{"compound": "orthorhombic Y6NiRu", "space_group": "Pmc21", "method": "DFT-r2SCAN", "electric field gradient Vzz at Ni [×10²¹ V/m²]": 4.76, "Ni quadrupolar asymmetry parameter ηQ": 0.43, "Ni quadrupolar coupling magnitude [MHz]": 18.7, "highest zero-field quadrupole resonance frequency of the Ni nuclei [MHz]": 9.61, "electric field gradient Vzz at Ru [×10²¹ V/m²]": 6.44, "Ru quadrupolar asymmetry parameter ηQ": 0.61}
{"compound": "chalcopyrite TlCuS2", "space_group": "I-42d", "method": "DFT-r2SCAN", "electric field gradient Vzz at Tl [×10²¹ V/m²]": 3.33, "Tl quadrupolar asymmetry parameter ηQ": 0.00, "electric field gradient Vzz at Cu [×10²¹ V/m²]": 0.11, "Cu quadrupolar asymmetry parameter ηQ": 0.00, "Cu quadrupolar coupling magnitude [MHz]": 0.609, "highest zero-field quadrupole resonance frequency of the Cu nuclei [MHz]": 0.304}